First-principles data

TiNb3O6 (3-1-21) in R-3, No. 148 was studied in r2SCAN+rVV10, where its surface energy γ equals 1.4 J m-2.

Within r2SCAN+rVV10, K3Ge(OH)S3·H2O (110) in P-1, No. 2 is found to have a surface energy γ of 0.4 J m-2.

The (010) surface of Zr3NiO in Cmcm was studied in r2SCAN (remark: on the Zr side of (010), next to Zr), where its r2SCAN H2* dissociation barrier equals 0.02 eV, its final-state energy for H2 dissociation onto adjacent sites (r2SCAN) equals -2.39 eV and its r2SCAN transition-state energy for H2 dissociation equals -0.25 eV.

Nb7Ni6 μ phase (0001) was studied in the study of adsorption in the RPA (on RPBE's orbitals and structures), where its RPA energy of atop CO relative to its most stable non-atop site equals 1.01 eV.

NaCu5Br12 in P-1, No. 2 was studied in r2SCAN+rVV10, where its V/N equals 26 Å³ per atom.

Within r2SCAN+U+rVV10, rock-salt NiO is found to have a magnetization M of 0.0 μB per atom.

Within r2SCAN, Ni6ZnGa8 in R-3 is found to have a V/N of 14 Å³ per atom.

La3ZrO in Pm-3m, No. 221 was studied in RPA on RPBE's orbitals, for r2SCAN+rVV10's lowest face, where its E_surf (RPA) equals 1.08 J m-2.

SrPt2As2 (21-2) in P21/c, No. 14 was studied in r2SCAN+rVV10, where its electron work function equals 4.0 eV.

Within r2SCAN, CsNb12S16 in P-3, No. 147 (no spin) is found to have a density of 5.24 g/cc, a cohesive energy E_c of 5.64 eV atom⁻¹ and a DOS at the Fermi level of 0.314 per eV per atom.

3R-CuFeO2 (01-12) was studied in r2SCAN+U, where its surface energy γ equals 0.8 J m-2.

LaTiN2 in Pmmn, No. 59 was studied in r2SCAN, where its theoretical energy band gap equals 0.0 eV.

Within r2SCAN+rVV10, K4CaBr6 in R-3c is found to have a bulk modulus of 17 GPa.

Within the study of doping limits (r2SCAN, against HSE06's band edges), BaSr2Sn3O9 in C2, No. 5 is found to have an E_CBM − E_pin for n-type doping of -1.10 eV and a p-type doping limit relative to the valence band maximum of 0.95 eV.

C6H10O2N2·H2O in P-1, No. 2 was studied in r2SCAN+rVV10, where its magnetization M equals 0.0 μB per atom.

SrInAs in Pnma, No. 62 was studied in r2SCAN, where its magnetization M equals 0.0 μB per atom.

Within the study of a defect (r2SCAN, against HSE06's band edges), arsenic-site tin (SnAs) in BeZnGe2As4 in I-42m, No. 121 is found to have an E_f(defect) at E_F = (E_V + E_C)/2 for the most favorable chemical potentials of 1.29 eV.

Within r2SCAN, Mg3AuCd2 (100) in Cmmm, No. 65 (remark: on (100), N next to Mg, H to Au) is found to have a r2SCAN NH3* dissociation barrier of 1.46 eV, an energy barrier for dissociating gaseous NH3 on the surface (r²SCAN) of 0.58 eV, a final-state energy for NH3 dissociation onto adjacent sites (r2SCAN) of -0.69 eV and a r2SCAN transition-state energy for NH3 dissociation of 0.581 eV.

ScP in P63/mmc, No. 194 was studied in r2SCAN, where its magnetization M equals 0.0 μB per atom.

Within r2SCANh, Mg14CdZnO16 in P4/mmm, No. 123 is found to have a magnetization M of 0.0 μB per atom.

K2(SH)I in P21/m, No. 11 was studied in r2SCAN+rVV10, where its formation enthalpy equals -1.2 eV atom⁻¹.

Within HSE06, Rb2TeCl4 in I4/mmm, No. 139 is found to have a theoretical energy band gap of 3.1 eV.

Within band alignment in G0W0 (on r2SCAN's bands), the (001) surface of tetragonal BaO2 in I4/mmm is found to have a G₀W₀ ionisation potential (IP) of 6.16 eV, an EA (G0W0) of 1.42 eV, a G0W0 valence band offset (hole barrier) from CdTe at the most stable surface of -0.14 eV, a minimum carrier injection barrier from CdTe in G0W0 of -0.14 eV and a ΔE_c relative to CdTe (G0W0, most stable surface) of 3.07 eV.

Within r2SCAN, Hf6Zr3N in P63/mcm, No. 193 is found to have a bulk modulus of 117 GPa.

Interstitial iron (Fe_i) in BaSn3O4 in P-62c, No. 190 was studied in the study of a defect (r2SCAN, against HSE06's band edges), where its E_f(defect) at E_F = (E_V + E_C)/2 for the most favorable chemical potentials equals 2.42 eV and its interstitial formation energy at mid-gap (elemental reference) equals 2.34 eV.

DyMn2Si2 (001) in I4/mmm, No. 139 was studied in r2SCAN (remark: on the Dy side of (001), N next to Dy, H to Dy and Si), where its r2SCAN NH3* dissociation barrier equals 0.92 eV, its energy barrier for dissociating gaseous NH3 on the surface (r²SCAN) equals 0.03 eV, its final-state energy for NH3 dissociation onto adjacent sites (r2SCAN) equals -1.53 eV and its r2SCAN transition-state energy for NH3 dissociation equals 0.031 eV.

Within a fit to the RPA's screening (on r2SCAN's bands), CsBF4 in Pnma, No. 62 is found to have a range-separation parameter μ of 1.40 Å⁻¹.

Mg2ZnP2 in P3m1, No. 156 was studied in the study of doping limits (r2SCAN+rVV10, against HSE06's band edges), where its E_CBM − E_pin for n-type doping equals 0.357 eV and its p-type doping limit relative to the valence band maximum equals -0.11 eV.

The (001) surface of Zr2Cu2Al in Cmmm was studied in r2SCAN, where its surface energy γ equals 1.9 J m-2.

MgHg3Te4 in P-43m, No. 215 (against: CdTe) was studied in G0W0 from r2SCAN, where its theoretical G0W0 band gap equals 0.80 eV.

PdBi in P63/mmc, No. 194 was studied in r2SCAN+rVV10, where its theoretical energy band gap equals 0.0 eV. As measured, PdBi (orthorhombic, Cmc21) has a band gap of 0 eV (a metal, no gap).

Within r2SCAN, Sc2Co5GaB2 in P4/mbm is found to have a bulk modulus of 186 GPa.